Simulation summary

[PBE0-D3(BJ)] gaseous NI: N-I distance (centre to ligand) = 1.953 Å, intrinsic atomic orbital charge on the central N = -0.39 e, Bader charge on the central N = -0.42 e